Simulation summary

* rhombohedral CaGa2TiO6 in R3, no. 146: DFT-PBEsol energy of formation -2.50 eV per atom
* monoclinic Cu2HgSiSeTe3 in Cm, no. 8: BLYP density of states within about 0.2 eV of the Fermi level 0.031 states/eV per atom